DFT results

Q: What does r2SCAN give for Zr4Fe4Si7 (space group I4/mmm)?
A: The rms displacement along one axis at 298 K (Zr) is 0.058 Å, the rms displacement along one axis at 298 K (Fe) is 0.058 Å and the rms displacement along one axis at 298 K (Si) is 0.070 Å.

Q: What does r2SCAN+rVV10 give for orthorhombic K3ScP2 (space group Ibam) (calculated at 600 K)?
A: The frequency below which heat is carried (50%) is 41 cm-1 and the frequency below which heat is carried (90%) is 175 cm-1.

Task: estimate the r2SCAN result for CaSiN2 (space group Pbca) (remark: without LO-TO splitting).
Answer: highest zone-center phonon frequency 1025 cm-1

Q: What does r2SCAN+U give for cubic YFeF6 (space group Fm-3m)?
A: The volume is 17 Å³/atom.

Task: estimate the r2SCAN and PBEsol+U result for trigonal ZnMnSe2 (space group P3m1).
Answer: strongest infrared line 223 cm-1, strongest infrared line's intensity 221 km/mol, total infrared intensity 670 km/mol and highest polar longitudinal frequency 251 cm-1

Q: What does r2SCAN+SOC give for CaAs3 (space group P-1) (remark: The undoped crystal's own electrons and holes change the coefficient by 10 μV/K or more up to 10¹⁹ per cm³ at 300 K, up to 10²⁰ at 600 K and up to 10²⁰ at 900 K, and the second set's often at heavier doping and lower temperature too. Those values, of which some even have their sign reversed, hang on the overlap, and on giving electrons and holes the same relaxation time. r2SCAN can close a real gap)?
A: The undoped conductivity over relaxation time (best conducting, 300 K) is 3.1 ×10¹⁸ per Ω m s, the undoped conductivity over relaxation time (best conducting, 600 K) is 6.7 ×10¹⁸ per Ω m s, the undoped conductivity over relaxation time (best conducting, 900 K) is 11 ×10¹⁸ per Ω m s, the undoped conductivity over relaxation time (second, 300 K) is 2.2 ×10¹⁸ per Ω m s, the undoped conductivity over relaxation time (second, 600 K) is 5.2 ×10¹⁸ per Ω m s and the undoped conductivity over relaxation time (second, 900 K) is 9.2 ×10¹⁸ per Ω m s.

Task: estimate the r2SCAN result for NaAl(CO3)(OH)2 (space group Imma) (at 300 K).
Answer: lattice thermal conductivity 3.6 W/(m K), isotopically pure lattice thermal conductivity 3.6 W/(m K), lattice thermal conductivity in 100 nm grains 3.1 W/(m K), lattice thermal diffusivity 1.5 mm²/s, isochoric heat capacity 2.36 MJ/(m³ K) and heat capacity weighted anharmonic linewidth percent of frequency 3.1

Q: What does r2SCAN+U and HSE06 give for orthorhombic MnCr2TeO8 (space group Cmmm)?
A: The highest polar longitudinal frequency is 834 cm-1.

Q: What does r2SCAN+SOC give for holes in TiPdGe (space group Pnma) (remark: The undoped crystal's own electrons and holes change the coefficient by 10 μV/K or more up to 10²⁰ per cm³ at 300 K, up to 10²¹ at 600 K and up to 10²¹ at 900 K, and the second set's often at heavier doping and lower temperature too. Those values hang on the overlap, and on giving electrons and holes the same relaxation time. HSE06 gives these bands no gap)?
A: The highest power factor over relaxation time (300 K) is 18 ×10¹⁰ W/(m K² s), the highest power factor over relaxation time (600 K) is 22 ×10¹⁰ W/(m K² s) and the highest power factor over relaxation time (900 K) is 15 ×10¹⁰ W/(m K² s).

Q: What does r2SCAN give for L21 Ni2ZnGe?
A: The phonon-limited resistivity at 300 K is 15 μΩ cm.

Task: estimate the r2SCAN+rVV10 result for tetragonal Ag2CdGeTe4 (space group I-4).
Answer: highest phonon frequency 222 cm-1, highest longitudinal phonon frequency at gamma 221 cm-1, mean phonon frequency 108 cm-1, Debye temperature of the mean phonon frequency 206 K, widest phonon gap 47 cm-1 and zero point energy 20.0 meV/atom

Q: What does PBEsol+U give for double perovskite barium manganese tungstate?
A: The strongest infrared line is 579 cm-1, the strongest infrared line's intensity is 4075 km/mol, the total infrared intensity is 10689 km/mol and the highest polar longitudinal frequency is 706 cm-1.